KBiHf2O6 (Pmm2, no. 25) by r2SCAN (remark: doubtful) -> conduction-band effective mass 1.22 mₑ
NaLiGa2Se4 (C222_1, no. 20), +0.5% uniaxial deformation along [010] by r2SCAN+D3(BJ)-ATM -> reciprocal of the direction-averaged inverse hole effective mass 0.864 mₑ
ZrSnS2Se2 (P-3m1, no. 164) by rev-vdW-DF2 (remark: doubtful: it includes the strain energy of another functional's geometry) -> formation enthalpy -1.00 eV per atom
cubic V3Si by PBE (remark: doubtful) -> near-Fermi-level density of states (DOS, window half-width ≈ 0.2 eV) 1.516 states/eV per atom
ZrC (P6_3/mmc, no. 194), initial symmetry P63/mmc by PBE -> calculated band gap Eg 0.00 eV
Hf2ZrCrN4 (Pmm2, no. 25) by HSE06 -> magnetic moment 0.39 μB/atom
awaruite (FeNi3) by revPBE -> magnetic moment 1.22 μB/atom [experiment: saturation moment per atom = 1.2 μB (Cu3Au type, ordered, approximate)]
MnGa2Al (Fm-3m) by rSCAN (remark: not the ground state; doubtful: it includes the strain energy of another functional's geometry) -> formation enthalpy 0.09 eV per atom
LiSbSe2 (P3m1) by r2SCAN -> atomic volume 29.3 Å^3/atom
Ti4CN3 (R-3m) by PBEsol -> atomic volume 9.5 Å^3/atom
Li2BiSbTe4 (Pmma, no. 51) by PET-OMAD-S (machine-learned potential) -> atomic volume 28.1 Å^3/atom
rhombohedral Bi by PET-MAD-S 1.6 (machine-learned potential) (remark: without LO-TO splitting) -> ω_max(Γ) 109 1/cm [experiment: highest zone-centre phonon = 2.9 THz (A7, A1g mode, pump-probe coherent phonon)]